Calculated properties

compound; symmetry; case; method; remark; ΔHf [eV/atom]
Heusler MnPd2Sb; -; -; PET-OMat-S (machine-learned potential); -; -0.33
rhombohedral ordered Cd0.25Mg0.75S0.5Te0.5; R3m; -; r2SCAN; -; -1.15
Pt3Ni2CuAl6; Cmmm; -; AM05; doubtful: it includes the strain energy of another functional's geometry; -0.74
Zr2WTi2C5; R3m; R3m order with 12% unlike pairs; PBEsol; -; -0.73
Pb4MnSe2Te3; I4mm; -; PBEsol; not the ground state; -0.30
triclinic C38H52N2O2; P-1; -; rVV10; -; -0.18
hexagonal CaAs; P-62m; -; MS-PBEl; -; -1.13
Ga2B4N3P3; P3m1; -; r2SCAN; -; -0.26
tetragonal Ti2VAu; P4_2/mmc; -; RPA@r²SCAN; -; -0.24
cubic LiNbRuPb; F-43m; -; HSE06; -; -0.25
monoclinic Mg2Ni2Ga3; C2/m; -; PBEsol; -; -0.38
tetragonal TaZnTl2; P4/mmm; -; BEEF-vdW; -; 0.68
MgSnS2; Pmm2; -; PBEsol; -; -0.90
monoclinic ordered CuTlSi0.5Ge0.5Se4; C2; -; LDA; doubtful: it includes the strain energy of another functional's geometry; -0.23
orthorhombic FeCu2; Fmmm; -; PET-OMat-S (machine-learned potential); not the ground state; 0.11
tetragonal Y2Pd3ZnSi4; P-4m2; -; vdW-DF3-opt1; -; -0.82
cubic InTi4NiSe8; F-43m; -; PET-OMat-S (machine-learned potential); -; -0.93
Sc3Ru4Sb; R-3m; -; BEEF-vdW; -; -0.57
RuCo5Cu2; P-6m2; -; LDA; doubtful: it includes the strain energy of another functional's geometry; 0.16
cubic Zn6NPBi2; Fm-3m; -; vdW-DF2; -; 0.28
tetragonal Ti2Au2AlTl; P-4m2; -; r²SCAN+rVV10; -; -0.30
orthorhombic La2ScSn2; Immm; -; OFR2; doubtful: it includes the strain energy of another functional's geometry; -0.77
MnPtSi2; P21; spins ferromagnetic; PBEsol; -; -0.48
YLuAl2O6; P4/mmm; -; PBEsol; -; -3.23
trigonal Ba3SrFe2Se9; P3m1; -; HSE06; "not the ground state; doubtful: it includes the strain energy of another functional's geometry"; -1.13
monoclinic IrHgO4; P2/m; -; HSE06; doubtful: it includes the strain energy of another functional's geometry; -0.10
trigonal LaPtAlO6; P312; -; r²SCAN+rVV10; doubtful: it includes the strain energy of another functional's geometry; -2.18
rhombohedral Hg5Cd2Te7; R-3m; -; WC; doubtful: it includes the strain energy of another functional's geometry; -0.17
ZrV2N; Cmmm; -; PBEsol; -; -0.84
Mg2PbHg4Se7; R3m; -; r2SCAN; -; -0.60
Hf2ZrSn2S10; P-3m1; -; r²SCAN+D3(BJ); -; -1.36
tetragonal MnCo2InN; P4/mmm; -; PBEsol; doubtful; -0.18